Ca5Cu2Ga (space group No. 140) / r2SCAN / ε′(633 nm) -9.0 / imaginary part of the dielectric constant at a wavelength of 633 nm 11
BaCo2S3 (space group Cmcm) / r2SCAN / 5p-projected electron count per Ba site in the occupied bands 6.0 / occupied Ba 5p band centre relative to the VBM -13.76 eV / 3d-projected electron count per Co site in the occupied bands 7.5 / occupied Co 3d band centre relative to the VBM -2.84 eV / 3p-projected electron count per S site in the occupied bands 5.0 / occupied S 3p band centre relative to the VBM -3.73 eV